Rb5I4Br (space group Immm, orthorhombic) by hybrid DFT (HSE06) → calculated bandgap energy 4.91 eV
FeCuLa2O6 (space group P21/c, monoclinic) by hybrid DFT (HSE06) → calculated bandgap energy 1.38 eV
CdCuIrH6 (space group C2, monoclinic) by hybrid DFT (HSE06) → calculated bandgap energy 1.88 eV
Fr2CdFeC6N6 (space group Fm-3m, cubic) by DFT (r2SCAN) → calculated bandgap energy 4.54 eV